According to BLYP, WAl4 [I4/m] has a N(E) within ~0.2 eV of E$_F$ of 0.526 states/eV per atom.

At the PBE level, the (100) surface of IrNiGe2 [Pmn21] (5.4 Å film) shows a N(E) within ~0.2 eV of E$_F$ of 0.503 states/eV per atom.

According to PBEsol, the GaSb (100) surface [I$\bar{4}$m2, #119] (16.6 Å thick film) has a N(E) within ~0.2 eV of E$_F$ of 0.423 states/eV per atom.

At the PBE level, the (100) surface of orthorhombic PtSi [Pnma] (8.4 Å film) shows a N(E) within ~0.2 eV of E$_F$ of 0.346 states/eV per atom.

At the WC level, Ni2GeSi [P21/m] shows a N(E) within ~0.2 eV of E$_F$ of 0.288 states/eV per atom.

At the PBEsol level, ZrTi$_2$NbN$_4$ [R3m, #160] shows a N(E) within ~0.2 eV of E$_F$ of 0.395 states/eV per atom, a shear modulus (VRH average) of 172.0 GPa, a polycrystalline Young's modulus (Hill) of 432.5 GPa, a C$_{11}$ of 503.9 GPa, a C$_{12}$ of 166.4 GPa and a C$_{13}$ of 212.5 GPa.

According to optB86b-vdW, the (0001) surface of WPb2 [P6222] (12.7 Å film) has a N(E) within ~0.2 eV of E$_F$ of 0.864 states/eV per atom.

At the PBEsol level, the (100) surface of PtNiGe2 [Pmn21] (3.6 Å film) shows a N(E) within ~0.2 eV of E$_F$ of 0.462 states/eV per atom.